Q: What does r²SCAN+rVV10 give for substitutional Sb on the W site in freestanding 2H-WS₂ monolayer (remark: not checked against measurements)?
A: The formation energy when neutral (from solid Sb and bcc W) is 5.90 eV.